Relaxed structures from a DFT study of the reaction CH3* + H* → CH4(g) (recombinative desorption) at two bonded surface atoms (In-CH3 and Sb-H) on otherwise clean InSb(110)

They can include metastable forms and reference structures, such as a clean host or a free molecule. Learned potentials proposed many of the starting structures, and made any amorphous part.

A slab (CH16In30Sb30), relaxed in r2SCAN+rVV10 with the first 24 atoms held:
77
Lattice="13.8336 0 0 0 13.0424 0 0 0 27.5" pbc="T T F"
H 0 1.01 6
H 4.611 1.01 6
H 9.222 1.01 6
H 2.306 3.898 6.024
H 6.917 3.898 6.024
H 11.528 3.898 6.024
H 0 7.532 6
H 4.611 7.532 6
H 9.222 7.532 6
H 2.306 10.419 6.024
H 6.917 10.419 6.024
H 11.528 10.419 6.024
In 0 0 7.429
In 4.611 0 7.429
In 9.222 0 7.429
Sb 2.306 4.891 7.429
Sb 6.917 4.891 7.429
Sb 11.528 4.891 7.429
In 0 6.521 7.429
In 4.611 6.521 7.429
In 9.222 6.521 7.429
Sb 2.306 11.412 7.429
Sb 6.917 11.412 7.429
Sb 11.528 11.412 7.429
In 2.306 3.15 9.661
In 6.915 3.162 9.681
In 11.532 3.162 9.683
In 2.318 9.687 9.687
In 6.912 9.679 9.679
In 11.525 9.685 9.682
Sb 0 1.522 9.767
Sb 4.614 1.525 9.764
Sb 9.222 1.538 9.752
Sb 4.612 8.044 9.771
Sb 0.004 8.062 9.754
Sb 9.223 8.051 9.763
Sb 2.312 4.773 11.978
Sb 6.92 4.762 12.021
Sb 11.527 4.762 12.031
In 9.221 6.406 12.041
In 13.83 6.401 12.015
Sb 6.931 11.277 12.022
Sb 11.515 11.291 12.021
In 0.006 12.906 12.038
In 4.62 12.907 12.032
In 9.218 12.942 12.026
In 4.626 6.405 12.058
Sb 2.314 11.262 12.051
Sb 4.654 1.538 14.319
Sb 13.825 1.542 14.322
Sb 9.189 1.567 14.309
In 2.326 3.124 14.279
Sb 0 8.114 14.273
Sb 9.208 8.056 14.34
In 11.511 3.183 14.407
In 6.905 3.272 14.444
Sb 4.637 7.98 14.378
In 2.384 9.683 14.438
In 6.878 9.699 14.394
In 11.501 9.723 14.398
In 9.196 5.911 16.146
In 13.638 6.006 16.067
In 0.005 12.422 16.096
In 4.622 12.428 16.108
In 9.221 12.451 16.083
Sb 2.397 4.952 16.454
In 4.916 6.482 16.778
Sb 11.494 4.502 16.949
Sb 2.31 11.061 16.928
Sb 6.931 11.052 16.903
Sb 11.521 11.063 16.908
Sb 6.931 4.51 16.972
H 2.124 3.849 17.727
H 3.715 8.306 18.444
C 4.609 7.694 18.557
H 5.475 8.341 18.705
H 4.494 7.038 19.42
